Calculated properties

compound & space group & system & theory & shortest I-Ta distance [Å] & shortest I-C distance [Å] & distance of I from the nearest ideal C site (a vacated one) [Å] \\
\hline
tantalum monocarbide & #225 & I$_{\mathrm{i}}$ center, minimum-energy configuration, I_C plus kicked-out C, I coordination 6 Ta + 12 C, off-lattice host C & DFT-r2SCAN & 2.58 & 2.93 & 0.22 \\